With DD-r2SCAN, we obtain for an As interstitial in ZB GaAs (overall spin moment 1 μB when the defect charge is 0, 0 μB when it is -1, metastable arrangement when it is 0) (remark: such values missed their lab check) a reorganization energy in charge state 0, from the optimized geometry of charge state -1 of 0.28 eV, a Huang–Rhys factor S for relaxation in charge state 0 from the geometry of charge state -1 of 33, an effective phonon energy ħΩ in charge state 0, along the 0/-1 configuration coordinate of 8 meV, a reorganization energy in charge state -1, from the optimized geometry of charge state 0 of 0.32 eV, a Huang–Rhys factor S for relaxation in charge state -1 from the geometry of charge state 0 of 25 and an effective phonon energy ħΩ in charge state -1, along the 0/-1 configuration coordinate of 12 meV.
With HISS, we obtain for a Sc substitutional on Al in α-Al2O3 (space group R-3c) (spin-polarized, total moment 1 μB at charge state +1 and 0 μB at charge state 0) (remark: from an extrapolated curve; such values missed their lab check) a reorganization energy in charge state +1, from the optimized geometry of charge state 0 of 1.69 eV and a Huang–Rhys factor S for relaxation in charge state +1 from the geometry of charge state 0 of 28.
Calculations on a Si vacancy defect in zircon-type ZrSiO4 (spin-polarized, total moment 1 μB at charge state -3 and 0 μB at charge state -4) with HISS (remark: one charge is never the lowest (negative U); such values missed their lab check) yield a reorganization energy in charge state -3, from the optimized geometry of charge state -4 of 1.80 eV, a Huang–Rhys factor S for relaxation in charge state -3 from the geometry of charge state -4 of 46, an effective phonon energy ħΩ in charge state -3, along the -3/-4 configuration coordinate of 35 meV, a reorganization energy in charge state -4, from the optimized geometry of charge state -3 of 1.82 eV, a Huang–Rhys factor S for relaxation in charge state -4 from the geometry of charge state -3 of 45 and an effective phonon energy ħΩ in charge state -4, along the -3/-4 configuration coordinate of 36 meV.
With r2SCAN, we obtain for a Na substitutional on Ga in β-Ga2O3 (space group C2/m) (6-coordinate Ga site, mean Ga–O bond length 2.00 Å, spin-only moments 1 μB (charge -1) and 0 μB (charge -2)) (remark: such values missed their lab check) a reorganization energy in charge state -1, from the optimized geometry of charge state -2 of 0.45 eV, a Huang–Rhys factor S for relaxation in charge state -1 from the geometry of charge state -2 of 8.8, an effective phonon energy ħΩ in charge state -1, along the -1/-2 configuration coordinate of 30 meV, a reorganization energy in charge state -2, from the optimized geometry of charge state -1 of 0.53 eV, a Huang–Rhys factor S for relaxation in charge state -2 from the geometry of charge state -1 of 10 and an effective phonon energy ħΩ in charge state -2, along the -1/-2 configuration coordinate of 35 meV.
With r2SCAN with HSE06 band edges, we obtain for the Cr interstitial in zincblende Ge0.5Si0.5 (space group F-43m) (remark: a lower state may be missing; unreliable, as a larger cell changes the relaxation energy greatly) a Franck–Condon shift for hole capture at charge 0 of 0.12 eV.
With r2SCAN, we obtain for an As substitutional on Zr in baddeleyite (ZrO2) (spin-polarized, total moment 1 μB at charge state 0 and 0 μB at charge state -1) (remark: one charge is never the lowest (negative U); such values missed their lab check) a reorganization energy in charge state 0, from the optimized geometry of charge state -1 of 0.84 eV, a Huang–Rhys factor S for relaxation in charge state 0 from the geometry of charge state -1 of 19, an effective phonon energy ħΩ in charge state 0, along the 0/-1 configuration coordinate of 36 meV, a reorganization energy in charge state -1, from the optimized geometry of charge state 0 of 1.06 eV, a Huang–Rhys factor S for relaxation in charge state -1 from the geometry of charge state 0 of 24 and an effective phonon energy ħΩ in charge state -1, along the 0/-1 configuration coordinate of 39 meV.
With HISS, we obtain for a Na substitutional on In in c-In2O3 (6-coordinate In site, mean In–O bond length 2.18 Å, spin-only moments 1 μB (charge -1) and 0 μB (charge -2)) (remark: one charge is never the lowest (negative U); such values missed their lab check) a reorganization energy in charge state -1, from the optimized geometry of charge state -2 of 1.18 eV, a Huang–Rhys factor S for relaxation in charge state -1 from the geometry of charge state -2 of 39, an effective phonon energy ħΩ in charge state -1, along the -1/-2 configuration coordinate of 27 meV, a reorganization energy in charge state -2, from the optimized geometry of charge state -1 of 1.41 eV, a Huang–Rhys factor S for relaxation in charge state -2 from the geometry of charge state -1 of 40 and an effective phonon energy ħΩ in charge state -2, along the -1/-2 configuration coordinate of 32 meV.
With HSE06, we obtain for an In substitutional on Ga adjacent to a Ga vacancy defect in hexagonal GaN (overall spin moment 2 μB when the defect charge is -1, 1 μB when it is -2, metastable arrangement when it is -2) (remark: such values missed their lab check) a reorganization energy in charge state -1, from the optimized geometry of charge state -2 of 0.52 eV, a Huang–Rhys factor S for relaxation in charge state -1 from the geometry of charge state -2 of 12, an effective phonon energy ħΩ in charge state -1, along the -1/-2 configuration coordinate of 36 meV, a reorganization energy in charge state -2, from the optimized geometry of charge state -1 of 0.58 eV, a Huang–Rhys factor S for relaxation in charge state -2 from the geometry of charge state -1 of 13 and an effective phonon energy ħΩ in charge state -2, along the -1/-2 configuration coordinate of 39 meV.